First-principles data

HSE06 predicts that ZnSnO2 [No. 14] has a cell volume per atom of 16.9 Å3/atom.